DFT results

## Sn substituting for W at the (211) twin boundary in C11b WSi2, one solute atom per 0.85 nm²
DFT-PBEsol results
remark: not checked against measurements
ΔE$_{seg}$ for the lowest-energy segregation site, bulk WSi$_{2}$ substitutional reference (negative = attractive): -2.36 eV